At the r2SCAN+rVV10 level, 5-layer WS2 with AbA BaB AcA CbC BcB stacking (stacking notation starts at the bottom, capitals mark anions) shows a spacing between the facing atomic planes of layers 1 and 2 (from the bottom) of 3.134 Å, a spacing between the facing atomic planes of layers 2 and 3 (from the bottom) of 3.117 Å, a spacing between the facing atomic planes of layers 3 and 4 (from the bottom) of 3.116 Å and a spacing between the facing atomic planes of layers 4 and 5 (from the bottom) of 3.134 Å.